First-principles data

Ga1 N1, substitutional Cd impurity at the Ga site complexed with a substitutional F impurity at the N site, charge +1, atom: Cd with 3 N at 2.13 to 2.14 Å and 1 F at 2.39 Å, part of the defect / r²SCAN ΔSCF (remark: such values missed their lab check, which had only other elements) / Cd 3d binding energy minus that of cadmium substituting for gallium in charge state -1: 1.47 eV / initial-state term of ΔE_B(Cd 3d) (reference: Cd on the Ga site, defect charge -1): 1.39 eV / core-hole screening contribution to the Cd 3d binding-energy shift with respect to substitutional Cd_Ga with charge -1: 0.08 eV